Task: estimate the r²SCAN+U result for Ni8Cr2O11 [P-1].
Answer: shear modulus 103 GPa and modulus of elasticity in tension 263 GPa

Task: estimate the DFT-r2SCAN result for NaNdO2 [I41/amd].
Answer: calculated density 5.36 g/cm^3 and decomposition energy ΔEd (compound minus competing phases) -96 meV per atom

Q: What does r²SCAN+rVV10 give for Rh2BiSb [P21/m]?
A: The bulk modulus B is 137 GPa.

Task: estimate the r²SCAN+rVV10 result for Nb2VAl [Fm-3m].
Answer: formation enthalpy -0.06 eV atom⁻¹

Task: estimate the DFT-r2SCAN result for Tl2WO6 [P2/c].
Answer: bulk modulus B 97 GPa

Task: estimate the r²SCAN+rVV10 result for the (100) surface of Nb3Ge5As [C2].
Answer: surface energy γ 1.60 J/m2

Task: estimate the DFT-r2SCAN result for Cu4CdZnGe2O8 [Pbcm].
Answer: formation enthalpy -1.23 eV atom⁻¹

Q: What does r²SCAN+rVV10 give for Ba2Al2Se5 [Pbca]?
A: The bulk modulus B is 37 GPa.

Q: What does DFT-r2SCAN give for Ta2AuB [Cmcm]?
A: The magnetization M is 0.00 μB per atom.

Task: estimate the DFT-r2SCAN result for Hf2Ta4C5 [C2].
Answer: calculated density 13.79 g/cm^3, decomposition energy ΔEd (compound minus competing phases) 19 meV per atom, cohesive energy of the solid 8.36 eV atom⁻¹ and DOS at the Fermi level 0.14 per eV per atom

Q: What does DFT-r2SCAN give for YCuSb [R3m]?
A: The calculated density is 6.87 g/cm^3, the cohesive energy of the solid is 4.35 eV atom⁻¹ and the DOS at the Fermi level is 0.369 per eV per atom.

Task: estimate the DFT-r2SCAN result for the (211) surface of PdPtIn2 [Fm-3m].
Answer: surface energy γ 0.98 J/m2

Task: estimate the r²SCAN+rVV10 result for Cs6Ta3Ni3Zn4As10 [P-4m2].
Answer: V/N 27.0 Å^3/atom

Q: What does DFT-r2SCAN give for the Sr3Ca3Sc2Ir2O12 (21-31) surface [R32] (remark: may be polar)?
A: The surface energy γ is 1.34 J/m2.

Task: estimate the derived from HSE06, and from the study of doping limits (r²SCAN, against HSE06's band edges) result for Rb2Zn3Sn2S8 [C2].
Answer: separation of the n-type and p-type Fermi-level pinning energies 0.57 eV

Q: What does r²SCAN+rVV10 give for Ba2La3As3S2 [I4/mmm]?
A: The formation enthalpy is -2.05 eV atom⁻¹.